Ba<sub>2</sub>PbSi<sub>2</sub>O<sub>10</sub>S (#62)
functional: r2SCAN
hole effective mass along the b axis: 1.2 m_e
effective hole mass parallel to a: 17 m_e

CeSrAs<sub>2</sub> (#194)
functional: r2SCAN+rVV10
ab-plane hole mass: 3.0 m_e
hole effective mass along [001]: 0.65 m_e

TcRbBr<sub>5</sub> (#15)
functional: r2SCAN+rVV10
hole effective mass perpendicular to the bc plane: 3.0 m_e
hole effective mass along the b axis: 4.3 m_e
hole effective mass along [001]: 19 m_e

Ag<sub>2</sub>TlCsF<sub>6</sub> (#146)
functional: r2SCAN
ab-plane hole mass: 7.3 m_e
hole effective mass along [001]: 6.7 m_e

Ba<sub>2</sub>P<sub>3</sub> (#14)
functional: r2SCAN+rVV10
hole effective mass at 4° from [10−1]: 1.2 m_e
hole eff. mass (28° from bc-plane normal): 1.5 m_e
hole effective mass along the b axis: 2.2 m_e

Mn<sub>3</sub>HgO<sub>7</sub> (#148)
functional: r2SCAN+U
ab-plane hole mass: 8.4 m_e
hole effective mass along [001]: 17 m_e

CsHF3 (P21/c)
functional: r2SCAN
hole effective mass along the b axis: 3.8 m_e
hole effective mass at 29° from [101]: 37 m_e

NpAc<sub>2</sub>K<sub>3</sub>S<sub>6</sub> (#12)
functional: r2SCAN+rVV10
m<sub>h</sub>* (3° from a): 18 m_e
hole effective mass along the b axis: 31 m_e

C10H16O5 (P1)
functional: r2SCAN+rVV10
m<sub>h</sub>* (22° from a): 4.4 m_e
hole effective mass at 11° from [10−1]: 9.4 m_e
effective mass of holes at 12° to the ac-plane normal: 17 m_e

KSrTiBr6 (Cc)
functional: r2SCAN+U+rVV10
hole effective mass along the b axis: 8.7 m_e
hole effective mass at 9° from the c* axis: 10 m_e
m<sub>h</sub>* (9° from a): 27 m_e

MnB<sub>2</sub>I<sub>8</sub> (#12)
functional: r2SCAN+U+rVV10
hole effective mass at 16° from [10−1]: 0.68 m_e
hole effective mass along the b axis: 1.1 m_e
hole effective mass at 19° from [101]: 9.6 m_e

GdMoO4Br (P-1)
functional: r2SCAN
effective hole mass parallel to a: 0.42 m_e